First-principles data

compound & symmetry & functional & remark & energy of mixing from TiSi3O8 and Hf3TiO8 in the Immm structure [meV/atom] \\
\hline
orthorhombic HfTiSi$_2$O$_8$ & Imm2, orthorhombic & SevenNet-l3i5 (machine-learned potential) & doubtful: the cell and its end members may not have kept one structure & 77.73 \\